DFT results

Within r2SCAN, an O atom (bonded to 1 In, 1 Ga and 2 Zn; 3.08 Å from the defect) at an O vacancy holding one H (charge +1; as H on metal; the missing O was bonded to 1 Ga and 2 Zn; nearest metals Ga at 1.7 Å, Zn at 2.2 Å, Zn at 2.3 Å, Ga at 3.2 Å and Ga at 3.4 Å) in InGaZnO₄ (amorphous) (remark: such values missed their lab check; a learned potential made the glass) is found to have a ¹⁷O QCC (C_Q) of 3.80 MHz and an asymmetry parameter of the nuclear quadrupole interaction of 0.48.